DFT results

Crystal  Symmetry  Functional  Remark  Result
tetragonal Sc5Co2Au intermetallic  I4/mcm, No. 140  r²SCAN  -  imaginary part of the dielectric constant due to interband transitions at 0.5 eV 88; imaginary part of the dielectric constant due to interband transitions at 0.75 eV 60; imaginary part of the dielectric constant due to interband transitions at 1 eV 41; imaginary part of the dielectric constant due to interband transitions at 1.25 eV 37; imaginary part of the dielectric constant due to interband transitions at 1.5 eV 24; imaginary part of the dielectric constant due to interband transitions at 2 eV 21
MoSi2-type Ti2Zn  -  r²SCAN  metallic, and in good metals electrons carry most of the heat  electronic heat conductivity λe at 300 K by the Wiedemann–Franz–Lorenz law 16 W/m·K; B/G 2.04; vl 6.04 km s⁻¹; transverse speed of sound 3.28 km s⁻¹; average elastic wave velocity vm 3.66 km s⁻¹; characteristic Debye temperature Θ 432 K; minimum phonon thermal conductivity 1.1 W/m·K
monoclinic NaAgCO3  C2/c, No. 15  r2SCAN shifted to the HSE06 gap  -  direct absorption edge (α = 1 μm⁻¹) 4.19 eV; computed absorption onset relative to the band gap 0.67 eV; direct absorption edge (α = 10 μm⁻¹) 4.70 eV; direct absorption coefficient at 589 nm 0.00 per μm; limiting efficiency of a 0.5-micrometre-thick solar cell based on the direct absorption spectrum 0.1 %
Li2Be2S3  C2/c  r2SCAN with spin–orbit coupling  -  r2SCAN band gap with spin-orbit coupling 4.25 eV
Ca2Au4ZnAl3  P-4m2  r²SCAN  -  minimum Au–Al interatomic distance 2.49 angstrom; minimum Au–Zn interatomic distance 2.60 angstrom; minimum Ca–Au interatomic distance 3.35 angstrom
La2Y3Mg  P-1  r²SCAN  -  Vzz(Mg) 0.37 ×10²¹ V/m²; asymmetry parameter η of the Mg EFG tensor 0.42; magnitude of the Mg quadrupole coupling constant 1.77 MHz; max. NQR freq. (Mg) 0.515 MHz
trigonal cesium silver tin chloride (Cs3AgSn2Cl9)  P-3m1, No. 164  r2SCAN+rVV10  -  computed band-gap energy 0.00 eV
monoclinic AgIn6Ga3 intermetallic  P21/c, No. 14  r²SCAN  -  Vzz(Ag) 2.53 ×10²¹ V/m²; asymmetry parameter η of the Ag EFG tensor 0.11
tetragonal TbTi2Ga4 intermetallic  I4/mmm, No. 139  r²SCAN  -  M_tot (excl. 4f) 0.00 μB per formula unit
tetragonal TiPd5In4 intermetallic  P4/mmm, No. 123  r²SCAN  -  volume 17.1 Å³/atom
tetragonal tin arsenide (SnAs)  I4mm, No. 107  r2SCAN+rVV10  -  N(EF) including spin-orbit coupling 0.26 per eV per atom
tetragonal TaNi2Zn intermetallic  P4/mmm, No. 123  r²SCAN  -  ρ × λ (worst axis) 14.3 ×10⁻¹⁶ Ω m²
rhombohedral RuRhPt2 intermetallic  R3m, No. 160  r²SCAN  -  elastic constant C11 499 GPa; elastic constant C12 203 GPa; elastic constant C13 176 GPa; elastic constant C33 456 GPa; elastic constant C44 83.8 GPa; elastic constant C14 19.7 GPa
tetragonal Ca2Pd5Au2In intermetallic  P4/mbm, No. 127  r²SCAN  -  orbital-resolved DOS at EF for Ca 3d (eV⁻¹ per Ca atom) 0.18; orbital-resolved DOS at EF for Pd 4d (eV⁻¹ per Pd atom) 0.18; orbital-resolved DOS at EF for Au 5d (eV⁻¹ per Au atom) 0.059; orbital-resolved DOS at EF for In 5s (eV⁻¹ per In atom) 0.077; orbital-resolved DOS at EF for In 5p (eV⁻¹ per In atom) 0.69
Sb5(PO4)6  P1  r²SCAN  -  Bader volume averaged over Sb sites 15.8 Å^3; Bader volume averaged over P sites 2.8 Å^3; Bader volume averaged over O sites 15.9 Å^3
monoclinic gallium aluminum selenide (GaAlSe3)  Cc, No. 9  HSE06  -  computed smallest direct gap 2.51 eV; bandgap calculated with spin–orbit coupling (SOC) 2.47 eV
monoclinic francium lithium fluoride (FrLiF2)  C2/c, No. 15  r2SCAN shifted to the HSE06 gap  -  n (λ = 589 nm, E at 5° to c) 1.54; refractive index at 589 nm for light polarized almost perpendicular to the bc plane 1.55; nb(589 nm) 1.56
orthorhombic titanium germanide (Ti2Ge)  Pnma, No. 62  r²SCAN  -  rigidity modulus 72.2 GPa; elastic modulus 183 GPa; Poisson's coefficient ν 0.27; density ρ 5.86 g cm⁻³; bulk modulus −V(∂P/∂V) 128 GPa; universal anisotropy 0.45
tetragonal SrCuSn6 intermetallic  P4/mmm, No. 123  r²SCAN  -  real part of the dielectric function at 633 nm -16; dielectric loss factor ε″ at 633 nm wavelength 26
triclinic Cs2PS5  P-1, No. 2  r2SCAN+rVV10  -  conduction-band density-of-states effective mass 5.5 m₀; conduction band effective density of states Nc at 300 K 3.2e+20 cm⁻³; energy distance from the lowest conduction band to the next 0.48 eV; hole effective mass mh* 3.7 m₀; hole DOS effective mass 4.8 m₀; NV (300 K) 2.6e+20 cm⁻³
orthorhombic YPTe  Pnma, No. 62  r²SCAN  -  C_abs/V of a small sphere in water (400–700 nm) 6.4 μm²/μm³; C_abs/V of a small sphere in water (700–1350 nm) 2.0 μm²/μm³
Rb3MgCd2Br9  P-3m1  r2SCAN+rVV10  -  Bader volume averaged over Rb sites 30.6 Å^3; Bader volume averaged over Mg sites 5.8 Å^3; Bader volume averaged over Cd sites 16.2 Å^3; Bader volume averaged over Br sites 38.2 Å^3
monoclinic zirconium iridium silicide (Zr2IrSi2)  C2/m, No. 12  r²SCAN  -  intraband plasma frequency 2.74 eV; RMS Fermi velocity 3.42 ×10⁵ m/s; product of electrical resistivity ρ and carrier mean free path λ 24.5 ×10⁻¹⁶ Ω m²; minimum unscreened plasma frequency 2.29 eV; maximum plasma frequency 3.26 eV; best-axis ρλ 18.2 ×10⁻¹⁶ Ω m²
Rb3Cu3As2  R-3m  r2SCAN+rVV10  -  energy spacing of the two uppermost valence bands 0.00 eV
orthorhombic sodium silver copper chloride (NaAg2CuCl5)  Cmc21, No. 36  r2SCAN+U+rVV10  -  local magnetic moment on Cu 0.48 Bohr magnetons
orthorhombic ScIrAl intermetallic  Pnma, No. 62  r²SCAN  -  elastic constant C11 164 GPa; elastic constant C12 80.7 GPa; elastic constant C13 139 GPa; elastic constant C22 232 GPa; elastic constant C23 121 GPa; elastic constant C33 214 GPa
hexagonal magnesium nickel phosphide (MgNi6P4)  P-6m2, No. 187  r²SCAN  metallic, and in good metals electrons carry most of the heat  B/G 3.10; vl 6.36 km s⁻¹; transverse speed of sound 3.02 km s⁻¹; average elastic wave velocity vm 3.40 km s⁻¹; characteristic Debye temperature Θ 445 K; minimum phonon thermal conductivity 1.3 W/m·K
tolbachite (CuCl2)  C2/m  r2SCAN+rVV10  -  band-gap shift per unit pressure -58.0 meV/GPa; computed band-gap deformation potential dE_g/d ln V 1.03 eV; computed direct-gap volume deformation potential aV 0.85 eV; logarithmic derivative of the magnetic moment with respect to volume 0.09; bulk modulus −V(∂P/∂V) 17.8 GPa
orthorhombic C6H8Cl8N4Pt  Pnnm, No. 58  r2SCAN+rVV10  -  conduction-band density-of-states effective mass 8.2 m₀; conduction band effective density of states Nc at 300 K 5.9e+20 cm⁻³; energy distance from the lowest conduction band to the next 0.00 eV; hole effective mass mh* 6.4 m₀; hole DOS effective mass 10 m₀; NV (300 K) 8.3e+20 cm⁻³
cubic Sr2MgAl intermetallic  Fm-3m, No. 225  r²SCAN  -  volume 33.2 Å³/atom
monoclinic Na2Sn(C2O4)2  C2/c, No. 15  r²SCAN  -  elastic constant C11 67.2 GPa; elastic constant C12 21.9 GPa; elastic constant C13 17.9 GPa; elastic constant C22 35.4 GPa; elastic constant C23 17.5 GPa; elastic constant C33 46.1 GPa
monoclinic Y6InSe3S2  C2/m, No. 12  r²SCAN  -  minimum Y–S interatomic distance 2.76 angstrom; minimum Y–Se interatomic distance 2.84 angstrom; minimum Y–In interatomic distance 2.94 angstrom